Computed values

[optPBE-vdW] Na2LiFe3O6 (C2/m): magnetic moment = 1.19 μB/atom